Computed values

At the SCAN0 level, ordered Sn₀.₂₅Ge₀.₇₅O (R3) (remark: doubtful: it includes the strain energy of another functional's geometry) shows a mixing energy relative to SnO and GeO in the P213 structure of -8.870 meV/atom.